Task: estimate the DFT-r2SCAN result for Co impurity at the Σ9 (114)[1-10] symmetric tilt grain boundary in body-centered cubic W (on a W site at a distance of 1.4 Å from the grain boundary plane, 1 solute atom per 0.85 nm² of boundary) (remark: this method missed its lab check).
Answer: segregation energy relative to a substitutional site in bulk W (negative = favorable segregation) -0.69 eV

Task: estimate the PBEsol on rescaled r²SCAN geometries result for boron diffusing interstitially in titanium monosilicide in #62 (remark: not checked against measurements).
Answer: diffusion barrier along [010] without ZPE correction 1.83 eV and activation energy for migration parallel to [010] including r2SCAN zero-point energy 1.81 eV

Task: estimate the r²SCAN+rVV10 result for a free-standing (001) film of 6 cation layers cut from θ (C2/m) Al2O3 (indexed on a 11.8 × 2.9 × 5.6 Å cell, 2×1 cell, with 1 NH3 taken up on each face per 34 Å² cell) (remark: not checked against measurements).
Answer: average metal–oxygen bond distance for surface O bonded to 4 cations 1.93 Å, mean Bader charge of 4-coordinate oxygen at the surface -1.68 e, average metal–OH bond length of surface μ_2-OH 1.83 Å and average q_Bader of surface OH bound to 2 cations -0.89 e

Q: What does DD-RSH-CAM give for the tantalum interstitial (Ta_i) in α-diarsenic triselenide (remark: a lower state may be missing; spin-orbit coupling matters here, and is left out; less sure for a partly filled d or f shell; a charge may not be stable; this method missed its lab check)?
A: The (-/2-) charge transition level above the VBM is 2.14 eV and the (-/2-) charge transition level below the CBM is 0.04 eV.

Q: What does rev-vdW-DF2 give for an adlayer of acac on Si-terminated NiSi2(111) (1.15 nm² cell, acac: acetylacetonate) (remark: not checked against measurements; the surface itself rearranges; a forced packing, past saturation)?
A: The Ē_f per adsorbate (θ = 6.1 nm⁻², zero of energy: CH4(g), H2O(g), H2(g)) is 5.31 eV.

Task: estimate the DFT-r2SCAN result for an O atom (bonded to 1 In and 3 Zn; 3.89 Å from the defect) at an O vacancy holding one H (charge -1; as H on metal; the missing O was bonded to 1 In and 3 Zn; nearest metals Zn at 1.5 Å, Zn at 1.8 Å, In at 2.0 Å, Zn at 2.5 Å and Zn at 3.1 Å) in In-Zn-O in the amorphous phase (In:Zn at. ratio 1:3) (remark: not checked against measurements; a learned potential made the glass; it may ionize in a larger cell; metals trap two of the electrons, and in HSE06 such forms are almost never as stable as charge +1; without the cell's charged background, about 0.2 eV higher per unit of positive charge; with the core hole its sign may differ).
Answer: initial-state oxygen 1s core-electron binding energy minus its mean value in the film without defects 0.06 eV and initial-state O 1s core-level shift (CLS) from the same atom's binding energy in the pristine structure -0.08 eV

Q: What does r²SCAN+rVV10 give for the band of the bend of SiH bonded to three C (6 modes per cell) at the reacting site after the step Si-H* + SiMe3(NMe2) → Si-SiMe3* + HNMe2 on (0001) face of 4H-SiC with each surface silicon capped by a single hydrogen atom (1.0 nm² per periodic cell) (remark: the product may have lower forms; less sure, as it couples to atoms that were held)?
A: The harmonic freq. (intensity-weighted avg.) is 791 cm^-1 and the harmonic frequency with H replaced by D is 594 cm^-1.

Q: What does PBEsol ΔSCF on r²SCAN+rVV10 geometries give for an O atom (in C3NiO3; bonded to C; O-C 1.14 Å) of the adsorbed product of the step Ni(CO)4 → Ni(CO)3* + CO* on pristine Ru(0001) (0.99 nm⁻² coverage) (remark: not checked against measurements; the product may have lower forms)?
A: The O 1s BE shift (after adding the work function of the surface without adsorbates, reference: O attached to C in Ni(CO)4 vapor) is -2.76 eV.